DFT results

1. monoclinic In4GaPSb4 in Cm, monoclinic, (010) biaxial strain, ε = +1%: r²SCAN E(ε) − E(0) 1.687 meV per atom, half-trace of the in-plane stress tensor (compression negative) 0.898 GPa
2. NaSr2AsI2 in P-6m2: GW (G0W0@LDA) computed bandgap 1.41 eV
3. orthorhombic ordered Ge0.5Si0.5O2 in Cmmm, orthorhombic: GGA-PBE low-frequency dielectric constant 13.4
4. tetragonal RbYTiO4 in I4mm, tetragonal: BLYP (remark: doubtful) directionally averaged hole effective mass (harmonic mean) 4.410 m_e
5. orthorhombic In2AlNAs2 in Imm2, orthorhombic: r²SCAN atomic volume 21.2 Å³ per atom
6. cubic trichromium silicide in Fm-3m, cubic, (110) biaxial strain, ε = +3%: revPBE (remark: doubtful) average DOS within approximately ±0.2 eV of the Fermi level 0.629 states/eV per atom, Fermi velocity averaged over the Fermi surface 2.451 10⁵ m/s, spin polarization around the Fermi energy -64.75 %, largest local spin magnetic moment μ_spin 1.458 μB
7. rhombohedral ScInAl2O6 in R3, rhombohedral, -4.5% axial strain along [0001] at fixed cross-section: SevenNet-0 (machine-learned potential) E(ε) − E(0) 15.47 meV per atom, uniaxial tensile stress (negative in compression) -10.96 GPa
8. trigonal ScGe2SbTe5 in P3m1, trigonal: rev-vdW-DF2 (remark: doubtful) electron band mass 0.26 m_e
9. cubic MnIn2O4 in Fd-3m, cubic, (001) biaxial strain, ε = +0.75%: AM05+U computed bandgap 1.03 eV
10. RbKCl2 in P4/mmm: GGA-PBE lowest optical-branch frequency at the BZ center (negative for an imaginary mode) 29.00 cm⁻¹, average high-frequency dielectric constant 2.572, orientationally averaged refractive index in the long-wavelength limit 1.604, optical birefringence (extraordinary minus ordinary) 0.000
11. rock-salt zirconium mononitride: vdW-DF-cx average DOS within approximately ±0.2 eV of the Fermi level 0.324 states/eV per atom, Fermi velocity averaged over the Fermi surface 10.50 10⁵ m/s, isotropic shear modulus μ (Hill approximation) 157.6 GPa, Young's modulus E in the Hill approximation 396.1 GPa, C11 589.0 GPa, C12 112.8 GPa [experiment: shear modulus = 153 GPa (rock salt, average shear modulus), Young's modulus = 500 GPa (cubic), C11 = 471 GPa (rock salt), C12 = 88 GPa (rock salt)]
12. TaNbO5 in Pmc21: r²SCAN electron band mass 0.81 m_e
13. trigonal GaAl5P3As3 in P3m1, trigonal, (0001) biaxial strain, ε = -2%: r²SCAN computed bandgap 1.49 eV
14. CdZnIn4O8 in F-43m: GGA-PBE isotropic shear modulus μ (Hill approximation) 49.00 GPa, Young's modulus E in the Hill approximation 130.5 GPa, C11 176.3 GPa, C12 105.5 GPa, C44 60.90 GPa
15. trigonal CsTlBr2 in P-3m1, trigonal: SCAN atomic volume 42.0 Å³ per atom
16. SnMoS4, atomically thin sheet, both in-plane lattice constants changed by +1%: GGA-PBEsol computed bandgap 0.00 eV